DFT results

substitutionally Mo-doped MgZnO2 (Pmc21, 12.5% of Mg sites, 2.6×10²¹ cm⁻³), ordered alloy, periodic array of neutral dopants, at the undoped r2SCAN lattice, site symmetry 1, no spin-orbit coupling / LAK on r2SCAN geometries (remark: not checked against measurements; the host is distorted throughout the cell; another form is close in energy, and other methods may prefer it) / mean energy of the minority-spin Mo d level in the conduction band (above the valence band edge): 4.88 eV / bottom of the minority-spin Mo d level in the conduction band (above the valence band edge): 3.85 eV / top of the minority-spin Mo d level in the conduction band (above the valence band edge): 6.48 eV / filling of the minority-spin Mo d level in the conduction band: 0.0 % / share on Mo of the minority-spin Mo d level in the conduction band: 61 %